Computed values

interstitial O in amorphous InGaZnO4 of low density (5.53 g/cm³), at a site where it rests at charge 0 as a peroxide ion, with O bonded to Zn at 2.00 Å, Ga at 2.05 Å, In at 2.38 Å, and O bonded to Zn at 1.97 Å, Zn at 2.11 Å, Fermi level at the conduction band minimum, against ½O2
functional: HISS
remark: a learned potential made the glass; not checked against measurements, and a related check on crystals missed; one site in one model; includes a lasting rearrangement of the glass
formation energy of the defect in the -2 charge state: -1.96 eV

hydroxylated (001) surface of monoclinic HfO2 with 7.6 bridging OH groups per nm², surface O atom (bonded to H and 2 Hf, and to Hf of the adsorbate; 0.1 Å above the adsorbate-free surface's top heavy atom) beside the adsorbed product of the step O-H* + Hf(NMe2)4 → O-Hf(NMe2)3* + HNMe2, coverage 0.95 per nm²
functional: PBEsol ΔSCF on r2SCAN+rVV10 geometries
remark: its lab check passed, but had no case like this; the product may have lower forms
BE(O 1s) relative to E_vac of the surface prior to adsorption (single-line experimental calibration): 537.13 eV
XPS chemical shift of O 1s from the substrate component: 1.73 eV

freestanding (100)-oriented Hf0.5Zr0.5O2 thin film 6 cation layers thick, cut from the ferroelectric orthorhombic Pca2_1 phase, polar axis c, Hf and Zr in alternate planes, 1×2 cell, bare
functional: r2SCAN+rVV10
remark: not checked against measurements; the k-mesh can miss a band edge
ionisation potential at the positive polar surface: 7.39 eV
ionisation energy at the polarisation's negative face: 7.58 eV
electron affinity (EA) on the face with positive polarisation charge: 3.50 eV
E_ea (negatively polarised face): 3.70 eV
computed bandgap (counting any surface states): 3.89 eV

first intermediate in the aqueous cleavage of the B-O bond of B(OH)F-OSi(OH)3 (a cluster model of borosilicate glass) by HF, 3 further explicit waters, etchant at 1 mol/L, associative path; at this point: adduct
functional: B3LYP-D4/C-PCM
boron–oxygen separation along the bond to the leaving group: 1.432 Å

initially clean bixbyite Y2O3(111) after adsorption of 6.2 HCl/nm², 1.94 nm² cell
functional: HSE06//r2SCAN+rVV10
remark: a rebuilt layer, which a real surface needn't reach
highest occupied state of the slab's upper half relative to the vacuum level: -7.78 eV
LUMO level of the upper half of the slab relative to vacuum: -2.11 eV

monoclinic (P21/c) HfO2 with uncompensated vacancies on 3.12% of the O sites, clamped to the polar phase's (001) plane at 0% biaxial strain, in its own lowest orientation, Hf32O62 cell
functional: HSE06 on r2SCAN+rVV10 geometries
remark: not checked against measurements
E_HOMO − E_HOMO(polar Pca2_1 film), anion-aligned: 0.35 eV
ΔE_C relative to the polar Pca21 film (aligned at the anions): 0.14 eV

Si–H oxidation in Si(SiH3)2(OH)–H (Si cluster model) by H2O2(aq), 3 further explicit waters, etchant at 1 mol/L, multistep oxidation
functional: B3LYP-D4/C-PCM
remark: this method missed its lab check
Gibbs free energy rise ΔG (25 °C, between the two barrier-defining points of ωB97M-V): 110.6 kJ/mol

amorphous SiO2 surface bearing 4.1 OH per square nanometer, etch step (*O)SiF3 + NH3(g) → *OH + SiF3(NH2)(g) (NH3 breaking the last Si-O back bond; once the site has reacted with 2 HF), at the Si that starts bonded to F at 1.56, F at 1.57, F at 1.57 and O at 1.60 Å, whose 1.60 Å bond breaks, 1.45 nm² cell
functional: HSE06-D3(BJ)//r2SCAN+rVV10 with a ωB97M-V cluster correction
remark: not checked against measurements; one patch of a glass that a learned potential made; one site of one small amorphous model; the surface is metastable, as it has a lower form
adsorption energy of the pre-reaction complex (negative if exothermic): -0.92 eV
E(separated products) − E(separated reactants): 0.54 eV
energy of reaction from infinitely separated reactants to surface-bound products prior to desorption: 0.05 eV
desorption energy E_des of the volatile product: 0.49 eV

Nb3Si2 [No. 127], r2SCAN structure
functional: LAK + Boltzmann transport with a constant relaxation time
remark: the same calculation in r2SCAN missed its lab check on Hall coefficients for a constant mean free path
low-field ordinary Hall constant at 295 K for a field applied along the a direction (positive if hole-like): -4.34 ×10⁻¹⁰ m³/C
low-field ordinary Hall coeff. (295 K, B ∥ c, n-type negative): -5.64 ×10⁻¹⁰ m³/C
ordinary ⟨R_H⟩ (295 K, B → 0, orientation average): -4.78 ×10⁻¹⁰ m³/C

CH3C(CH2)N(ads) on Mo3Si(110) with Si termination
functional: RPBE//rev-vdW-DF2
remark: the same calculation in rev-vdW-DF2 missed its lab check
formation energy referenced to gas-phase CH4, NH3 and H2: 3.53 eV

hexagonal La2O3, O(i), charge +1, spin 1/2, about Ci symmetry, nucleus: La with 7 O at 2.29 to 2.73 Å, 2.6 Å from the atom with the most spin, mean of 2 alike
functional: PBEsol on HSE06 geometries
remark: this charge is never the stable one; the isotropic part lacks core polarization
¹³⁹La isotropic hyperfine coupling constant: -5.01 MHz
anisotropic HF constant b of ¹³⁹La (defined by A∥ = a + 2b): 3.75 MHz

YPtAs [P63/mmc], r2SCAN structure
functional: PBEsol + Boltzmann transport with a constant relaxation time
remark: the same calculation in r2SCAN missed its lab check on Hall coefficients for a constant mean free path; so anisotropic that a polycrystal's value can lie far from the mean
low-field ordinary Hall constant at 295 K for a field applied along the a direction (positive if hole-like): -3.40 ×10⁻¹⁰ m³/C
low-field ordinary Hall coeff. (295 K, B ∥ c, n-type negative): 23.0 ×10⁻¹⁰ m³/C
ordinary ⟨R_H⟩ (295 K, B → 0, orientation average): 5.39 ×10⁻¹⁰ m³/C

4H-SiC, Cl(C), in its lowest form at each charge
functional: HSE
remark: not checked against measurements
minimum principal component of the elastic dipole tensor, charge state +2, Fermi level at the valence band maximum (positive for expansion): 9.3 eV
intermediate principal component of the defect elastic dipole in charge state +2, Fermi energy at the valence-band maximum, positive for a defect that expands the host: 18.5 eV
largest elastic dipole eigenvalue at charge +2, Fermi energy at the valence-band maximum (positive if the lattice expands): 20.7 eV

the gas-phase dissociative electron attachment e⁻ + Ta(NtBu)(NMe2)3 → Ta(NMe2)3⁻ + NtBu
functional: PBE0-D3(BJ)//ωB97X-D3(BJ)
remark: not checked against measurements
thermochemical threshold at 0 K: 6.17 eV

Ga in place of one W atom 4.6 Å below the W(100) surface
functional: rev-vdW-DF2
vertical position of Ga above the clean surface's outermost atoms: -4.65 Å
distance of Ga from the ideal lattice position: 0.01 Å
d_min(Ga–W): 2.75 Å
Bader net atomic charge Q(Ga): -0.04 e
largest atomic displacement in the host lattice: 0.05 Å

CH3OH adsorbed on O-precovered Ru(0001) with 11.8 O atoms per nm², 1.02 nm² cell
functional: r2SCAN+rVV10//rev-vdW-DF2
remark: the same calculation in rev-vdW-DF2 missed its lab check on clean surfaces
adsorption energy E_ads (negative = bound): -0.97 eV
ΔE_ads relative to the clean surface (positive = weaker adsorption): -0.05 eV

the reaction EtCpH* → (EtCp)* + H* on Si-terminated CoSi2(111), EtCpH: 1-ethylcyclopentadiene
functional: RPBE//rev-vdW-DF2
remark: the reactant is unbound in this method, so this means little
intrinsic activation energy of the surface step, from the adsorbed reactant: 0.49 eV

gas-phase dissociation Ru(allyl)Cl(CO) → Ru(allyl)(CO) + Cl
functional: r2SCAN-D4//ωB97X-D3(BJ)
remark: not checked against measurements
bond strength (BDE, 0 K): 4.17 eV

bixbyite In2O3, Sr(In), on the 8a site with 6 O neighbours at a mean 2.18 Å
functional: r²SCAN
remark: this charge state isn't settled
Sr local moment for q = +2 (PAW sphere): 0.00 μ_B

wurtzite-structure GaN containing 16.7 at.% beryllium and 16.7 at.% zirconium relative to total cations, stress-free, one quasi-random Ga32Be8Zr8N48 cell
functional: GGA-PBEsol
remark: not checked against measurements
k_t²: 9.6 %

monoclinic P21/c ZrO2, clamped to the polar phase's (111) plane at -1% biaxial strain, in its own lowest orientation
functional: DFT-LDA
remark: not checked against measurements; the monoclinic phase is strongly distorted
shortest lattice parameter of the pseudocubic cell: 5.029 Å
second-longest pseudocubic lattice parameter: 5.135 Å
length of the longest pseudocubic cell edge: 5.314 Å

a-InGaZnO (In:Ga:Zn = 5:1:3), In atom (neighbours O at 2.20, 2.23, 2.23, 2.25, 2.30 and 2.44 Å; H at 1.88 Å; nearest metal Zn at 3.08 Å; 1.88 Å from the defect) at interstitial H (charge -1; as H on metal; nearest metals In at 1.9 Å, In at 1.9 Å, In at 2.5 Å, In at 2.8 Å and Zn at 3.3 Å)
functional: HSE06 ΔSCF on r2SCAN geometries
remark: not checked against measurements; a learned potential made the glass; usually not the lowest form at this charge; without the cell's charged background, about 0.2 eV higher per unit of positive charge
In 3d chemical shift in binding energy, referenced to the average of all In sites in the defect-free film: -0.22 eV

Nb [No. 229], in shear on (123) along [-1-11], other stresses relaxed
functional: r²SCAN
modulus of rigidity at low strain: 24.2 GPa

reaction 2 CoCp(CO)2(g) + SiCl4(g) + 3 H2(g) → Co2Si(s) + 2 CpH(g) + 4 CO(g) + 4 HCl(g)
functional: r2SCAN+rVV10//rev-vdW-DF2
remark: this method missed its lab check, putting depositions too far uphill
reaction energy without zero-point or thermal corrections: 5.45 eV
reaction Gibbs energy at 200 °C with all gaseous species at partial pressures of 1 bar: 2.37 eV
reaction Gibbs energy at 300 °C with all gaseous species at partial pressures of 1 bar: 1.75 eV
reaction Gibbs energy at 400 °C with all gaseous species at partial pressures of 1 bar: 1.15 eV

the gas-phase dissociation SiMe3(NH2)⁺ → SiMe3 + NH2⁺
functional: ωB97M-V//ωB97X-D3(BJ)
remark: not checked against measurements
ΔE of dissociation at 0 K: 7.06 eV

otherwise H-covered Si(001)-2×1, reaction SbH3(g) → SbH2* + H* (dissociative adsorption; SbH2 goes to the Ge atom and H to the Si atom) at the two atoms of one dimer (bare Si and bare Ge), 2.36 nm² cell
functional: transition-state theory on r2SCAN+rVV10
remark: this method missed its lab check on barriers
log k (base 10, s⁻¹) referenced to the adsorbed state, T = 1000 °C: 10.8

the gas-phase reaction ZnMe(O2CH) → ZnHMe + CO2
functional: ωB97M(2)//PBE0-D3(BJ)
remark: not checked against measurements
enthalpy change of the reaction at 298 K: 70.6 kJ/mol

O vacancy (V_O) in an unsupported SnO monolayer
functional: HSE
remark: a further charge may be stable
stable charge state at midgap Fermi level: 0.00 e
most positive stable charge state: 2 e
most negative thermodynamically stable charge: -2 e

Be2Zr [No. 191]
functional: RPBE
remark: not checked against measurements; the lattice has imaginary phonons at 295 K in one or more functionals
G/A (ballistic) across (0001): 0.925 ×10¹⁵ S/m²
G/A (ballistic) across (10-10): 0.623 ×10¹⁵ S/m²
G/A (ballistic) across (11-20): 0.644 ×10¹⁵ S/m²
G/A (ballistic) across (10-11): 0.818 ×10¹⁵ S/m²
⟨G/A⟩ in the ballistic limit, averaged over all plane normals: 0.753 ×10¹⁵ S/m²

AlCl2F adsorbed on Al-terminated Al3Ta(110)
functional: r2SCAN+rVV10//rev-vdW-DF2
remark: the same calculation in rev-vdW-DF2 missed its lab check
adsorption energy E_ads (negative = bound): -2.59 eV
formation energy referenced to solid Al and gas-phase HCl, HF and H2: -5.94 eV

Ni_Al defect 2.7 Å beneath the Al-terminated (110) surface of γ-TiAl, indices of the four-atom cell
functional: r2SCAN+rVV10 on rescaled rev-vdW-DF2 geometries
remark: the same calculation in rev-vdW-DF2 missed its lab check on pure metals; the slab may have a lower magnetic state
substitutional incorporation energy of Ni from its ferromagnetic elemental solid, with the displaced Al placed in solid Al: 0.49 eV
E_seg (vs. equivalent site 5.5 Å deep, negative when this site is preferred): -0.10 eV

amorphous In-Zn oxide (In:Zn = 1:1), Zn atom (bonded to 4 O; 2.42 Å from the defect) at an O vacancy holding one H (charge +1; as H on metal; the missing O was bonded to 1 In and 3 Zn; nearest metals Zn at 1.7 Å, In at 2.2 Å, Zn at 2.4 Å, Zn at 2.5 Å and In at 3.3 Å)
functional: r²SCAN
remark: not checked against measurements; a learned potential made the glass; without the cell's charged background, about 0.2 eV higher per unit of positive charge; with the core hole its sign may differ
initial-state Zn 1s core-level binding energy shift relative to the Zn average in the defect-free film: 0.13 eV
initial-state Zn 1s core-level binding energy shift relative to the same atom in the defect-free structure: -0.05 eV